First-principles data

CH_ad → Cad + H_ad on Ni/Si-terminated NiSi(111)
functional: r²SCAN+rVV10//rev-vdW-DF2
remark: the same calculation in rev-vdW-DF2 missed its lab check
activation barrier relative to the adsorbed reactant: 1.87 eV

the reaction N(CH3)2* → CH3NCH2* + H* on N/Ti-terminated TiN(100)
functional: optB88-vdW//rev-vdW-DF2
remark: the same calculation in rev-vdW-DF2 missed its lab check; the saddle has no imaginary mode on a rigid slab; the top lies below the separated reactants or products
activation barrier relative to the adsorbed reactant: 0.96 eV

dissociation of adsorbed CH2CCH into adsorbed CHCCH and H on Rh(211)
functional: r²SCAN+rVV10//rev-vdW-DF2
remark: the same calculation in rev-vdW-DF2 missed its lab check; the slab's lower magnetic state isn't used
activation barrier relative to the adsorbed reactant: 0.62 eV

reaction Mo((CH3)3CN)2Cl* → Mo((CH3)3CN)Cl* + (CH3)3CN* on Mo(110)
functional: rev-vdW-DF2
remark: this method missed its lab check; the saddle has no imaginary mode on a rigid slab
activation barrier relative to the adsorbed reactant: 0.18 eV

Ir(CF3C(O)CC(CF3)O)(CO)2* → Ir(CO)2* + CF3C(O)CC(CF3)O* on Ir(111)
functional: r²SCAN+rVV10//rev-vdW-DF2
remark: the same calculation in rev-vdW-DF2 missed its lab check; the barrier may be far too high, as the path may not begin at the reactant's lowest pose
activation barrier relative to the adsorbed reactant: 0.53 eV

dissociation of adsorbed N2 into 2 N adatoms on Si-terminated tetragonal MoSi2(112) at an initial N coverage of 9.7 nm⁻², simulation cell of 1.24 nm² in the surface plane
functional: r²SCAN+rVV10//rev-vdW-DF2
remark: the same calculation in rev-vdW-DF2 missed its lab check on clean surfaces' barriers; the surface itself rearranges; the layer has a lower arrangement that the search missed; may include a further rebuilding of the surface
activation barrier relative to the adsorbed reactant: 0.63 eV

dissociation of adsorbed CH3NH into adsorbed CH3N and H on Ni(111)
functional: optB88-vdW//rev-vdW-DF2
remark: the same calculation in rev-vdW-DF2 missed its lab check
activation barrier relative to the adsorbed reactant: 0.69 eV

splitting of CH3N(C)CH2CH2N(CH)CH3* into CH3N(C)CH2CH2NCH3* + CH* on the mixed aluminum/nickel-terminated NiAl(110) surface
functional: r²SCAN+rVV10//rev-vdW-DF2
remark: the same calculation in rev-vdW-DF2 missed its lab check
activation barrier relative to the adsorbed reactant: 0.75 eV

reaction cyclo[C(CCH3)CCHCHCH]* → cyclo[CCCHCHCH]* + CH3C* on Si-terminated CoSi2(111)
functional: rev-vdW-DF2
remark: this method missed its lab check
activation barrier relative to the adsorbed reactant: 1.31 eV

dissociation of adsorbed Ru(CO)2 into adsorbed Ru(CO) and adsorbed CO on the Ru/Si-terminated (110) surface of CsCl-type RuSi
functional: RPBE//rev-vdW-DF2
activation barrier relative to the adsorbed reactant: 0.77 eV

elementary step BN* → B* + N* on the Ni-terminated (100) surface of δ-phase Ni2Si in the b < a < c axis setting
functional: rev-vdW-DF2
remark: this method missed its lab check; the saddle has no imaginary mode on a rigid slab; the surface itself rearranges
activation barrier relative to the adsorbed reactant: 1.88 eV

WOF* → WF* + O* on the Si-terminated tetragonal WSi2(112) surface
functional: r²SCAN+rVV10//rev-vdW-DF2
remark: the same calculation in rev-vdW-DF2 missed its lab check
activation barrier relative to the adsorbed reactant: 1.40 eV

dissociation step *CH2CCH → *CH2C + *CH on the (111) facet of Cu
functional: RPBE//rev-vdW-DF2
activation barrier relative to the adsorbed reactant: 1.66 eV

ring-opening step cyclo[C(C)CCHCHCHCH]* -> CCHCHCHCHCC* on the Ru(10-15) surface
functional: optB88-vdW//rev-vdW-DF2
remark: the same calculation in rev-vdW-DF2 missed its lab check
activation barrier relative to the adsorbed reactant: 0.86 eV

scission of SiHF* into SiH* and F* on the (011) face of IrSi terminated by Si (axes b < a < c)
functional: rev-vdW-DF2
remark: this method missed its lab check
activation barrier relative to the adsorbed reactant: 0.39 eV

the reaction SiH3OH* → SiH3* + OH* on Si-terminated Mo3Si(110)
functional: rev-vdW-DF2
remark: this method missed its lab check
activation barrier relative to the adsorbed reactant: 0.32 eV
apparent activation energy relative to the gas-phase reactant: -1.25 eV

*AlH(CH3)2 → *Al(CH3)2 + *H on Al3Ta(110) (Al-terminated)
functional: rev-vdW-DF2
remark: this method missed its lab check; the top lies below the separated reactants or products
activation barrier relative to the adsorbed reactant: 0.45 eV
apparent activation energy relative to the gas-phase reactant: -1.25 eV

splitting of CHNH2* into NH2* + CH* on the mixed cobalt/silicon-terminated CoSi(100) surface
functional: rev-vdW-DF2
remark: this method missed its lab check
activation barrier relative to the adsorbed reactant: 1.35 eV

the reaction SiCl3N(CH3)2* → SiCl2N(CH3)2* + Cl* on Si-terminated C49-TiSi2(021) (axes a < c < b)
functional: rev-vdW-DF2
remark: this method missed its lab check
activation barrier relative to the adsorbed reactant: 0.67 eV
apparent activation energy relative to the gas-phase reactant: -0.01 eV

*CHNH2 → *CHNH + *H on the Al/Ir-terminated IrAl(110) facet
functional: optB88-vdW//rev-vdW-DF2
remark: the same calculation in rev-vdW-DF2 missed its lab check
activation barrier relative to the adsorbed reactant: 0.94 eV

surface reaction OH(ads) → H(ads) + O(ads) on Al-terminated θ-CuAl2(001)
functional: RPBE//rev-vdW-DF2
activation barrier relative to the adsorbed reactant: 0.79 eV

the reaction Mo(NH)(CO)2* → Mo(CO)2* + NH* on Mo/N-terminated β-Mo2N(001)
functional: RPBE//rev-vdW-DF2
activation barrier relative to the adsorbed reactant: 0.74 eV

surface step SiH3OC(CH3)(CHC(CH3)(O))* → SiH2OC(CH3)(CHC(CH3)(O))* + H* on the Si-terminated NiSi2(111) surface
functional: RPBE//rev-vdW-DF2
remark: a lower, chelated state may have been missed
activation barrier relative to the adsorbed reactant: 0.84 eV

reaction cyclo[C(CH2)CCCHCH]* → CH2C(C)CHCHC* on Sc/Si-terminated ScSi(010) (axes c < a < b)
functional: RPBE//rev-vdW-DF2
activation barrier relative to the adsorbed reactant: 1.07 eV

the reaction CH3CH(CH3)NCCHNC(CH)CH3* → CH3CH(CH3)NCCHNC(C)CH3* + H* on Al/Co-terminated CoAl(110)
functional: rev-vdW-DF2
remark: this method missed its lab check; the program warned about an electronic state
activation barrier relative to the adsorbed reactant: 0.73 eV

*SiH2I → *SiHI + *H on Mo5Si3(110) (Si-terminated)
functional: rev-vdW-DF2
remark: this method missed its lab check
activation barrier relative to the adsorbed reactant: 0.73 eV

*CNH2 → *CNH + *H on RuAl(100) (Al-terminated)
functional: rev-vdW-DF2
remark: this method missed its lab check
activation barrier relative to the adsorbed reactant: 0.86 eV

AlBr2Cl* dissociation to AlBrCl* + Br* on the (110) face of the γ phase of TiAl, Al-terminated
functional: optB88-vdW//rev-vdW-DF2
remark: the same calculation in rev-vdW-DF2 missed its lab check
activation barrier relative to the adsorbed reactant: 0.12 eV
apparent activation energy relative to the gas-phase reactant: -1.96 eV